Calculated properties

formula	system	functional	remark	log10 of the binding constant at 25 °C
complexation reaction [Ru(H$_2$O)$_6$]³⁺ + C$_4$H$_4$O$_6$²⁻ = [Ru(C$_4$H$_4$O$_6$)(H$_2$O)$_4$]⁺ + 2 H$_2$O in water	ligand, in any protonation state: L-tartrate	r2SCAN-D4/SMD//B3LYP-D4 with 12 explicit outer waters	the same calculation in ωB97M-V/SMD missed its lab check; the method's mean absolute error on like measurements is 1.9 log units	13.7